Computed values

## Σ11 (332)[1-10] symmetric tilt grain boundary in rock-salt HfN
r2SCAN meta-GGA results
remark: not checked against measurements; may depend on the cell's size
work of separation from the relaxed surface energies of the pristine crystal: 3.38 J m⁻²